Calculated properties

Calculations on a Zn atom (bonded to 4 O; 3.45 Å from the defect) at interstitial H (charge -1; as H on metal; nearest metals Zn at 1.6 Å, Zn at 1.7 Å, Ga at 3.3 Å, Zn at 3.4 Å and Zn at 3.5 Å) in amorphous oxide of Ga and Zn in the atomic ratio 1:5 with r2SCAN (remark: such values missed their lab check; a learned potential made the glass; usually not the lowest form at this charge; includes a lasting rearrangement of the glass; the sign means little, as η is near 1) yield a ⁶⁷Zn C_Q of 22.6 MHz and an asymmetry parameter of the nuclear quadrupole interaction of 0.93.